Simulation summary

Task: estimate the transition-state theory on rev-vdW-DF2//r2SCAN+rVV10 result for the reaction [C6H6N]* + InMe3 → Me* + [C6H6N]InMe2* (InMe3 = trimethylindium) at a full inhibitor layer of aniline (bound by aniline → C6H6N* + ½ H2; 4.5 per nm²), less one molecule per cell, on bare (100) face of TiN (cell footprint 1.78 nm², gas pressure set to 10 Pa) (remark: not checked against measurements; the product can fall back, so it assumes a further step that takes 1 s; with estimated vibrations).
Answer: log10 of the net rate per site in s⁻¹, ignoring competing reactions (150 °C) -11.4, log10 of the net rate per site in s⁻¹, ignoring competing reactions (250 °C) -11.9 and log10 of the net rate per site in s⁻¹, ignoring competing reactions (350 °C) -12.3

Task: estimate the ωB97M-V//r2SCAN+rVV10 result for the reaction Co(C5H5)* + H2 → CoH(C5H5)* + H* (with that H on an atom that held the fragment) on amorphous SiO2 (4.1 OH per nm²) after chemisorption of CoCp2 as O-Co(C5H5)* at O-H* sites with release of CpH (1.45 nm² of surface per supercell) (remark: not checked against measurements; a spin crossing wasn't calculated; an unconfirmed saddle; one patch of a glass that a learned potential made; the precursor's own reaction is doubtful; the slab has a lower form).
Answer: activation barrier (from the adsorbed state) 1.01 eV and transition-state energy (relative to the separated reactants) 0.95 eV

Q: What does transition-state theory on rev-vdW-DF2//r2SCAN+rVV10 give for MoCl5 adsorbed on a full inhibitor layer of butanethiol (bound by BuSH + F* → C4H9S* + HF; 4.2 per nm²), less one molecule per cell, on amorphous HfO2 with 6.7 F per nm² (1.19 nm² cell, gas at 10 Pa) (remark: not checked against measurements; one patch of a glass that a learned potential made; the slab has a lower form; with estimated vibrations)?
A: The log10 of the equilibrium fractional coverage by the intact molecule, ignoring reactions (400 °C) is -8.4.

Q: What does rev-vdW-DF2//r2SCAN+rVV10 give for the reaction Hf(NEtMe)4 → C12H31HfN4* + H* (by C-H scission; Hf(NEtMe)4 = tetrakis(ethylmethylamido)hafnium) at a full inhibitor layer of aniline (bound by aniline → C6H6N* + ½ H2; 2.7 per nm²), less one molecule per cell, on bare (110) face of tungsten (1.48 nm² of surface per supercell) (remark: not checked against measurements)?
A: The reaction energy (from the separated reactants to the adsorbed products) is -1.40 eV.

Task: estimate the rev-vdW-DF2//r2SCAN+rVV10 result for bis(acetylacetonato)dioxomolybdenum adsorbed on bare Ru(0001) (1.57 nm² cell) (remark: this method missed its lab check on desorption; a bond of the adsorbed molecule is much longer than in the gas).
Answer: molecular adsorption energy (negative if bound) -3.20 eV

Q: What does optB88-vdW//r2SCAN+rVV10 give for the reaction [C8H17O3P]H* + MoO2Cl2 → [C8H17O3P]MoOCl2(OH)* at a full inhibitor layer of octylphosphonic acid (bound by OctPO3H2 → PC8H18O3* + ½ H2; 5.9 per nm²), less one molecule per cell, on bare (110) face of molybdenum (1.54 nm² of surface per supercell) (remark: not checked against measurements; other bonds change too; the reference layer relaxed to a lower form)?
A: The reaction energy (from the separated reactants to the adsorbed products) is -0.45 eV.

Task: estimate the transition-state theory on HSE06-D3(BJ)//r2SCAN+rVV10 result for the reaction O-H* + MoO2Cl2 → O-MoO2Cl* + HCl at a full inhibitor layer of (dimethylamino)dimethyl(octyl)silane (bound by SiMe2(nOct)(NMe2) + H* → SiC10H23* + C2H7N; 2.7 per nm²) on a-Al2O3 with an OH site density of 7.2 sites/nm² (cell footprint 1.11 nm², gas pressure set to 10 Pa) (remark: not checked against measurements; an unconfirmed saddle; one patch of a glass that a learned potential made; the slab has a lower form; with estimated vibrations).
Answer: Arrhenius activation energy of the reaction from the adsorbed state (400 °C) 1.25 eV, log10 of the rate constant of the reaction from the adsorbed state in s⁻¹ (400 °C) 1.4 and log10 of the reaction probability per collision (400 °C) -10.4